Computed values

LC-ωPBE-D3(BJ)/SMD//B3LYP-D4 with no outer waters run on association equilibrium [Ga(C₂O₄)₂(H₂O)₂]⁻ + C₂O₄²⁻ ⇌ [Ga(C₂O₄)₃]³⁻ + 2 H₂O in water, ligand, in any protonation state: oxalate (remark: the same calculation in ωB97M-V/SMD missed its lab check; the method's mean absolute error on like measurements is 10.4 log units) finished: log10 of the binding constant at 25 °C = 15.6
ωB97M-V/SMD//B3LYP-D4 with no outer waters run on aqueous equilibrium [Ag(C2H3O2)(H2O)2] + C2H3O2⁻ ⇌ [Ag(C2H3O2)2]⁻ + 2 H2O, ligand, in any protonation state: acetate (remark: this method missed its lab check; the method's mean absolute error on like measurements is 9.3 log units) finished: log10 of the binding constant at 25 °C = 5.1, standard Gibbs energy of reaction at 25 °C = -29.3 kJ/mol
LC-ωPBE-D3(BJ)/SMD//B3LYP-D4 with no outer waters run on [Pt(C₂H₇NO)(H₂O)₂]²⁺ + C₂H₇NO = [Pt(C₂H₇NO)₂]²⁺ + 2 H₂O (aqueous), ligand, in any protonation state: ethanolamine (remark: the same calculation in ωB97M-V/SMD missed its lab check; the method's mean absolute error on like measurements is 10.4 log units) finished: log10 of the binding constant at 25 °C = 18.4
LC-ωPBE-D3(BJ)/SMD//B3LYP-D4 with no outer waters run on aqueous complexation reaction [Y(H₂O)₈]³⁺ + C₂H₆O₇P₂²⁻ = [Y(C₂H₆O₇P₂)(H₂O)₇]⁺ + H₂O, ligand, in any protonation state: 1-hydroxyethane-1,1-diphosphonate (remark: the same calculation in ωB97M-V/SMD missed its lab check; the method's mean absolute error on like measurements is 10.4 log units) finished: log10 of the binding constant at 25 °C = 14.9